Relaxed structures from a DFT study of a free-standing (001) film of 6 cation layers cut from polar orthorhombic (Pca21) HfO2; polar axis c, 1×2 cell, with 2 × (OH⁻ added on the positive face and H⁺ added on the negative face), doped with 1 Mg for Hf and 1 O vacancy per 52 Å² cell

They can include metastable forms, forms that only their symmetry keeps from distorting, and reference structures, such as a clean host or a free molecule. Many lattices were held, and may come from another functional. Learned potentials proposed many of the starting structures, and made any amorphous part.

A film (4 H, 23 Hf, 1 Mg and 49 O atoms), relaxed in r2SCAN+rVV10:
77
Lattice="5.0147 0 0 0 10.4495 0 0 0 30.4" pbc="T T F"
H 1.61 1.939 7.022
O 2.224 1.308 7.426
H 3.521 4.799 7.445
O 2.759 4.18 7.494
O 4.717 6.009 8.1
O 0.667 8.622 8.227
O 0.354 3.243 8.31
O 4.434 0.621 8.743
Hf 3.59 2.487 8.736
Hf 1.243 4.929 8.784
Hf 1.257 10.443 8.82
Hf 4.103 7.703 8.932
O 2.421 6.535 9.784
O 2.841 9.181 9.776
O 2.232 1.38 10.018
O 2.739 3.904 10.029
O 0.455 4.671 10.707
O 4.754 7.238 10.724
O 4.58 2.145 10.784
O 0.579 9.844 10.799
Hf 3.797 0.3 11.108
Hf 1.573 8.065 11.166
Hf 1.368 2.842 11.326
Hf 3.666 5.388 11.279
O 2.419 1.384 12.442
O 2.359 6.638 12.432
O 2.894 9.223 12.37
O 2.75 4.031 12.538
O 4.723 0.667 13.104
O 4.662 5.92 13.131
O 0.445 3.292 13.208
O 0.521 8.53 13.238
Hf 1.513 10.343 13.57
Hf 3.734 2.384 13.84
Hf 1.369 5.075 13.795
Hf 3.773 7.707 13.761
O 2.192 1.26 14.924
O 2.739 3.862 15.027
O 2.376 6.485 14.976
O 2.66 9.121 14.968
O 4.614 1.842 15.632
O 0.377 4.571 15.649
O 4.678 7.251 15.656
Hf 1.324 2.707 16.185
Mg 3.621 0.092 16.266
Hf 3.64 5.415 16.274
Hf 1.449 8.054 16.27
O 0.452 9.783 16.778
O 2.398 1.317 17.478
O 2.634 3.981 17.504
O 2.153 6.557 17.515
O 2.786 9.04 17.67
O 0.288 3.148 18.053
O 4.527 5.94 18.157
Hf 3.52 2.449 18.733
Hf 1.173 4.94 18.74
Hf 1.334 10.258 18.657
Hf 3.515 7.589 18.962
O 0.349 8.481 19.165
O 4.582 0.709 19.284
O 2.178 1.329 20.021
O 2.57 3.794 19.986
O 2.121 6.333 20.015
O 2.577 9.125 20.276
O 0.131 4.317 20.584
O 4.383 6.925 20.907
Hf 1.031 7.949 21.139
Hf 3.736 0.293 21.219
Hf 3.359 5.185 21.289
Hf 1.397 2.703 21.451
O 4.605 1.96 21.754
O 0.134 9.518 21.937
O 2.198 0.918 22.535
O 2.138 6.802 22.508
H 1.447 0.292 22.594
O 2.395 4.011 22.558
H 1.869 6.495 23.378

A film (4 H, 23 Hf, 1 Mg and 49 O atoms), relaxed in r2SCAN+rVV10:
77
Lattice="5.0147 0 0 0 10.4495 0 0 0 30.4" pbc="T T F"
H 1.67 1.943 7.023
O 2.28 1.314 7.436
H 3.57 4.801 7.437
O 2.809 4.181 7.491
O 4.773 6.013 8.085
O 0.694 8.65 8.202
O 0.406 3.243 8.327
Hf 3.636 2.498 8.745
Hf 1.307 -0.001 8.829
O 4.483 0.64 8.785
Hf 1.295 4.937 8.781
Hf 4.145 7.707 8.912
O 2.47 6.541 9.759
O 2.886 9.187 9.768
O 2.28 1.393 10.031
O 2.795 3.915 10.028
O 0.516 4.675 10.706
O 4.808 7.242 10.695
O 4.62 2.16 10.84
O 0.634 9.86 10.8
Hf 3.849 0.299 11.111
Hf 1.619 8.068 11.172
Hf 1.422 2.854 11.329
Hf 3.724 5.404 11.265
O 2.424 6.635 12.405
O 2.952 9.233 12.362
O 2.458 1.39 12.466
O 2.816 4.035 12.532
O 4.768 0.653 13.14
O 4.732 5.917 13.109
O 0.52 3.289 13.238
O 0.593 8.53 13.166
Hf 1.57 10.311 13.556
Hf 3.796 2.421 13.792
Hf 1.448 5.108 13.797
Hf 3.849 7.694 13.79
O 2.45 6.482 14.92
O 2.28 1.24 14.975
O 2.818 3.851 15.02
O 2.739 9.187 14.992
O 4.687 1.81 15.607
O 4.729 7.286 15.598
O 0.484 4.603 15.698
Hf 1.406 2.751 16.211
Hf 3.714 5.525 16.23
Mg 1.467 8.001 16.226
Hf 3.604 0.095 16.322
O 0.43 9.993 16.921
O 2.758 4.008 17.494
O 2.219 6.602 17.47
O 2.543 1.369 17.56
O 2.836 9.165 17.737
O 0.324 3.179 17.961
O 4.543 6.017 18.127
Hf 1.241 5.045 18.485
Hf 1.344 10.282 18.789
Hf 3.628 2.671 18.974
Hf 3.449 7.579 18.971
O 0.214 8.593 19.273
O 4.775 0.942 19.62
O 2.14 3.834 19.929
O 1.983 6.336 19.962
O 2.324 1.339 20.089
O 2.479 9.078 20.338
O 4.596 3.826 20.514
O 4.323 6.706 20.853
Hf 0.886 7.881 21.153
Hf 3.068 5.081 21.271
Hf 3.672 0.243 21.387
Hf 1.137 2.505 21.43
O 4.973 9.324 22.085
O 4.534 1.751 22.24
O 2.026 0.767 22.542
O 2.084 3.867 22.49
O 2.016 6.676 22.487
H 1.295 0.153 22.731
H 1.759 6.42 23.377
